Within HSE06, tetragonal Cu2NiPd3 (110) in P4/mmm (t_film = 8.3 Å) (remark: doubtful) is found to have a work function of 4.67 eV.
Within TM, AgNi3In in C2/m is found to have a density of states within about 0.4 eV of the Fermi level of 0.963 states/eV per atom, a spin polarisation near the Fermi level of -17.79 % and a largest spin moment on one atom of 0.316 μB.
Within r2SCAN+rVV10, a Nb dopant on a Ti site in rhombohedral FeV3Ti2 in R-3m (dopant: Nb, 12.5%) is found to have a density of states within about 0.4 eV of the Fermi level of 0.857 states/eV per atom.
Within WC, a two-dimensional structure of Hf3S3Se2Te (remark: doubtful) is found to have an ionization energy of 5.18 eV.